crystal; theory; remark; result
rock-salt ThP (100)/AlB2-type YSi2 (10-10); r2SCAN+rVV10; -; "work of interfacial separation 1.62 J/m^2; shortest interfacial contact distance 3.07 Å; interfacial contact potential -1.58 eV"
Ag (001)–Ti2N (101) (anti-rutile type) interface; r2SCAN+rVV10; -; "work of separation (WoS) 2.41 J/m^2; Wad (capped at 2γ_metal) 2.41 J/m^2; Young's contact angle 30.3 deg; interlayer distance at the interface 2.05 Å"
R-3m Sb2Te3(0001) on R3m GeTe(11-20); r2SCAN+rVV10; -; "work of interfacial separation 0.314 J/m^2; shortest interfacial contact distance 3.36 Å; interfacial dipole shift -0.0747 eV"
Bi (0001)–KBr (110) (rock salt type) interface; r2SCAN+rVV10; this method failed a lab check: a work of adhesion's change between two substrates; "work of separation (WoS) 0.210 J/m^2; Wad (capped at 2γ_metal) 0.208 J/m^2; Young's contact angle 109 deg"
Ta (110)–TiN (001) (rock salt type) interface; r2SCAN+rVV10; -; "work of separation (WoS) 2.78 J/m^2; Wad (capped at 2γ_metal) 2.78 J/m^2; Young's contact angle 91.5 deg; interlayer distance at the interface 1.60 Å"
cubic PbS (100)/rock-salt NdN (100); r2SCAN+rVV10; -; "work of interfacial separation 0.698 J/m^2; shortest interfacial contact distance 2.54 Å; interfacial dipole shift 0.763 eV"
orthorhombic Cr3C2 (100)/hexagonal Al5C3N (0001); r2SCAN+rVV10; this method failed a lab check: work of separation; work of interfacial separation 2.24 J/m^2
P63/mmc PtSn(10-10) on P213 ZrOS(110); r2SCAN+rVV10; this method failed a lab check: work of separation; work of interfacial separation 1.01 J/m^2